Simulation summary

formula	symmetry	case	theory	remark	result
BiHf7Si7BO32	P-42m	-	r2SCAN+rVV10	-	density 7.10 g/cm³; energy above competing phases 35 meV/atom; cohesive energy 7.01 eV/atom
Li₂MgO₂	P3̄m1, #164	-	DFT-HSE06	-	theoretical band gap 6.9 eV
NiIrGa₂	Fm3̄m, #225	-	r2SCAN+rVV10	-	net moment 0.0 μB per atom
AuGaO₂	P6₃/mmc, #194	-	r2SCANh	-	theoretical band gap 1.0 eV
Rb₃ScTeO₆	R3̄c, #167	-	DFT-r2SCAN	-	mean surface energy of the equilibrium shape 0.49 J/m²; share of the equilibrium shape on its main form of face 67 %; flatness of the equilibrium shape 1; elongation of the equilibrium shape 2.61; sphericity of the equilibrium shape 0.84; formation energy of a 5 nm particle -1.998 eV per atom
CuHgPS₄	Pna2₁, #33	-	DFT-r2SCAN	-	energy of formation -0.3 eV per atom
ZnInGaO₄	R3m, #160	-	DD-RSH-CAM with spin-orbit coupling	-	theoretical excess of the least direct gap over the band gap by DD-RSH-CAM 0.00 eV
LiHF₂	R3̄m, #166	-	DFT-r2SCAN	-	shear modulus 19 GPa; Young's modulus 50 GPa
Sr5NiPd3Zn	Cmc21	(041) surface, no spin	DFT-r2SCAN	-	surface energy 0.5 J/m²
LiMgAu	F4̄3m, #216	-	DFT-r2SCAN	-	bulk modulus 45 GPa
Re₂O₇	P2₁/c, #14	-	DFT-r2SCAN	-	bulk modulus 15 GPa
BeGaAlSiN4	Pc	(230) surface	DFT-r2SCAN	may be polar	surface energy 2.2 J/m²
SrCaCuH5	Ama2	-	derived from HSE06, and from the study of doping limits (r2SCAN+rVV10, against HSE06's band edges)	-	span between the two doping limits 1.53 eV
ZnH(OH)	P2₁, #4	(001) surface	r2SCAN+rVV10	-	surface energy 0.6 J/m²
ThRuC₂	P4₁, #76	-	DFT-r2SCAN	-	density 10.15 g/cm³; energy above competing phases 43 meV/atom; cohesive energy 7.18 eV/atom; states at Fermi level 0.21 per eV per atom
Cs₆As₂Se₇	P2₁/m, #11	-	HSE06+D3	-	energy of formation -1.0 eV per atom
α-GaAsO₄	-	-	G0W0 with spin-orbit coupling	-	theoretical band gap 6.6 eV
Ac₃Cu₃P₄	R3̄m, #166	-	DFT-HSE06	-	theoretical band gap 0.2 eV
Sc₃₇Si₃₀S₇	Immm, #71	-	DFT-r2SCAN	-	elongation of the equilibrium shape 1.1; flatness of the equilibrium shape 1.2; share of the equilibrium shape on its main form of face 59 %; mean surface energy of the equilibrium shape 1.06 J/m²; formation energy of a 5 nm particle -0.924 eV per atom; sphericity of the equilibrium shape 0.83
Pt₆B	C2/c, #15	-	DFT-r2SCAN	-	shear modulus 17 GPa; Young's modulus 49 GPa
Sr₁₆CuCo₇Mo₈O₄₈	P1̄, #2	-	r2SCAN+U	-	bulk modulus 146 GPa
Ca₂Hf₇O₁₆	P3̄1m, #162	-	DFT-r2SCAN	-	net moment 0.0 μB per atom
TiTaFe4Al2	P4/mmm	(112) surface	DFT-r2SCAN	-	surface energy 2.4 J/m²
monoclinic Li₂SnO₃	-	-	DFT-r2SCAN	-	bulk modulus 99 GPa